TiNbN (titanium niobium nitride) (P3m1) by r2SCAN -> volume 13 Å³ per atom
MgZnSe2 (magnesium zinc selenide) (R-3m), ε_[0001] = -1.2%, uniaxial by PBEsol -> volume 19 Å³ per atom
tetragonal PtS, P = 8 GPa by PBEsol (remark: without LO-TO splitting) -> top optical phonon 509 cm⁻¹
CaPd2Si2 (calcium palladium silicide) (I4/mmm) by PBE -> density of states within about 0.2 eV of the Fermi level 0.532 states/eV per atom
In2AlN3 (indium aluminum nitride) (P3m1) by PBE -> computed smallest direct gap 0.383 eV
delafossite InCuO2 (R-3m) by PBEsol -> computed band gap 0.4 eV
NaLiH2 (sodium lithium hydride) (P4/mmm) by PBE0@PBE -> computed band gap 5.4 eV
Na2LiY3S6 (sodium lithium yttrium sulfide) (C2/m) by PBEsol -> bulk modulus 49 GPa
zinc-blende AlAs (F-43m), -1.2% uniaxial strain along [110] by HSE06 -> computed band gap 2.0 eV [experimental value: unstrained AlAs (F-43m): band gap 2.13 eV (indirect)]
HfPdSi (hafnium palladium silicide) (F-43m) by LDA -> energy of formation -0.8 eV per atom
Zr3V (Fm-3m) by PBEsol -> density 6.780 g/cm³, mean distance to the nearest neighbour 2.956 Å, lattice constant a 6.826 Å, mean distance from V to its 8 nearest neighbours 2.956 Å, mean distance from Zr to its 8 nearest neighbours 2.956 Å
LaYO3 (lanthanum yttrium oxide) (P3m1) by GW (G₀W₀@PBE) -> computed band gap 5.9 eV